Computed values

gas-phase dissociation In(OEt)⁻ → In⁻ + OEt; ωB97M-V//ωB97X-D3(BJ) (remark: not checked against measurements; an atom's spin-orbit lowering may be too small; a structure keeps a stray imaginary mode); dissociation energy at 0 K 3.23 eV
TiC (Fm-3m), cleavage on the (311) plane, cut between atomic planes 0.65 Å apart, with C outermost on one side and Ti on the other, reconstructed in a cell of 5.30 × 6.12 Å at 107°; RPBE on rescaled r2SCAN geometries (remark: not checked against measurements; may depend on the slab's thickness); relaxed work of separation (both faces together, for the lowest structure found in r2SCAN) 4.44 J/m²
Si(100)-(2×1), with one H on each dimer atom, O atom (in H2O, which has no bond to the surface; bonded to 2 H; donating an H bond to O) of reacted H2O2 (split into O (on Si) and H2O (with no bond to the surface)), coverage 0.85 per nm²; r2SCAN ΔSCF on r2SCAN+rVV10 geometries (remark: not checked against measurements; other products may be lower); core-level O 1s binding-energy shift (relative to O bonded to H and O in gaseous H2O2) -3.17 eV; initial-state part of the O 1s shift (relative to O bonded to H and O in gaseous H2O2) -1.80 eV; final-state (screening) part of the O 1s shift (relative to O bonded to H and O in gaseous H2O2) -1.37 eV
hydroxylated monoclinic HfO2(-111), with 2.3 terminal OH and 2.3 bridging OH per nm², N atom (bonded to H and 2 C, and to Hf of the surface; donating an H bond to O) of intact adsorbed HNMe2, coverage 0.76 per nm²; r2SCAN on r2SCAN+rVV10 geometries; Bader charge of N (ground state) -1.24 e; Bader charge of N (with the core hole, counting its charge) -1.21 e; adsorbate's gain of Bader electrons with the core hole (which overstates the charge transfer) 0.18
ZnGaInO4 (P2/m, monoclinic), Cr-on-Ga substitution, cation-ordered cell, M = 2 μB at charge +1, M = 3 μB at charge 0; HISS + one-dimensional multiphonon theory with HSE06 coupling (remark: such values missed their lab check badly, and real capture can be far faster); direct multiphonon capture cross-section at 300 K (hole capture at charge 0) 2.8e-16 cm²
non-crystalline SiO2 of normal mass density from a bond-switching simulation, reaction Si-O + NH3 → Si-NH2 + H-O of one molecule with one Si-O bond, for one representative 1.61 Å Si–O bond, attacked Si coordinated by 4 O, leaving O by 2 Si, Si–O–Si angle 132°; r2SCAN+rVV10 (remark: barely checked against measurements; the glass is a bond-switching model; probably about 0.2 eV too low, to judge by coupled cluster on molecules; the attacked bond doesn't fully break); transition-state energy (relative to the free gas and the empty glass) 1.76 eV; activation barrier (from the molecule's lowest state beside the bond) 2.04 eV
polar o-phase of Hf0.5Zr0.5O2 (Pca2₁), (101) layer biaxially strained by +3%, one Hf16Zr16O64 quasirandom cell, no configurational averaging; PBEsol (remark: not checked against measurements); lattice constant a 5.261 Å; lattice constant b 5.185 Å; lattice constant c 5.066 Å
unsupported 6-cation-layer HfO2 (-111) slab cleaved from the monoclinic P21/c phase, clean film with 1 Mg on the Hf sublattice and 1 O vacancy per cell (A = 44 Å²), Mg in the center layers; r2SCAN+rVV10 (remark: not checked against measurements); mean effective coordination number of Mg 5.8; mean bond length of Mg 2.122 Å; mean Bader charge of Mg 1.70 e; shortest distance from Mg to O vacancy 2.19 Å; mean change in the bond vectors far from the dopants 0.04 Å
addition of neutral HF to [ReO3(OH)(H2O)] yielding [ReO3F(H2O)2] in aqueous medium; PBE0-D3(BJ)/SMD//B3LYP-D4 with 12 explicit outer waters (remark: not checked against measurements, and ωB97M-V/SMD's mean absolute error on binding constants is 1.8 log units; a species may have a lower form); log10 of the equilibrium constant at 25 °C 1.7
amorphous Al2O3 with 7.2 OH per nm², reaction O-H* + HfCp2Cl2 → O-Hf(C5H5)Cl2* + CpH (HfCp2Cl2 = dichlorobis(cyclopentadienyl)hafnium), 1.11 nm² cell; optB88-vdW//r2SCAN+rVV10 (remark: not checked against measurements; one patch of a glass that a learned potential made; the slab has a lower form); reaction energy (from the separated reactants to the adsorbed products) -1.70 eV; reaction energy (from the separated reactants to the separated products) -1.02 eV; desorption energy of the gaseous product 0.68 eV
the reaction cyclo[CCHCHCHCH]* → CHCHCHCHC* on W(110); RPBE//rev-vdW-DF2; activation barrier from the adsorbed reactant 0.42 eV
bare (111)-oriented silver surface, ordered monolayer of the phosphonic acid C8H19O3P (R-PO(OH)2 → RPO3H* + ½ H2, R = octyl), Γ = 3.97 molecules nm⁻², 2/cell; r2SCAN+rVV10 on rev-vdW-DF2 geometries (remark: this kind of calculation missed its lab check; such changes were mostly too negative); change in work function on coating -0.50 eV